Simulation summary

Task: estimate the ωB97M-V//ωB97X-D3(BJ) result for gaseous GaS (name: gallium monosulfide).
Answer: S-centred 3p character of the orbital holding the additional electron in the structurally relaxed anion 48 %, Ga-centred 4s character of the orbital holding the additional electron in the structurally relaxed anion 25 %, Ga-centred 4p character of the orbital holding the additional electron in the structurally relaxed anion 20 %, added-electron orbital character not attributable to occupied free-atom shells (geometry-optimized anion) 7 % and rms radius of the added electron's orbital at the anion equilibrium geometry 2.1 Å

Task: estimate the ωB97M-V//ωB97X-D3(BJ) result for gaseous Ge(SH)3 (name: tris(sulfanyl)germanium).
Answer: S-centred 3p character of the orbital holding the additional electron in the structurally relaxed anion 46 %, Ge-centred 4p character of the orbital holding the additional electron in the structurally relaxed anion 30 %, Ge-centred 4s character of the orbital holding the additional electron in the structurally relaxed anion 19 % and rms radius of the added electron's orbital at the anion equilibrium geometry 2.2 Å

Task: estimate the ωB97M-V//ωB97X-D3(BJ) result for gaseous SF (name: sulfur monofluoride).
Answer: S-centred 3p character of the orbital holding the additional electron in the structurally relaxed anion 91 %, F-centred 2p character of the orbital holding the additional electron in the structurally relaxed anion 8 % and rms radius of the added electron's orbital at the anion equilibrium geometry 1.4 Å